DFT results

Formula & Symmetry & Case & Theory & Quadrupole coupling eQVzz/h of ¹¹⁵In [MHz] & Field-gradient asymmetry η & Net spin on the atom (in its Voronoi cell) [electrons] & Net s spin on the atom (in its PAW sphere) [electrons] & Net p spin on the atom (in its PAW sphere) [electrons] & Net d spin on the atom (in its PAW sphere) [electrons] \\
\hline
bixbyite In$_{2}$O$_{3}$ & Ia-3 & Hf–Mg complex ($\mathrm{Hf_{In}}$–$\mathrm{Mg_{In}}$), charge +1, spin 1/2, on the In site with 6 O at a mean 2.18 Å and the In site with 6 O at a mean 2.19 Å, about C1 symmetry, nucleus: In with 6 O at 2.12 to 2.29 Å, 2.29 Å from the atom with the most spin & HSE06 & 186 & 0.51 & -0.005 & -0.002 & -0.004 & -0.001 \\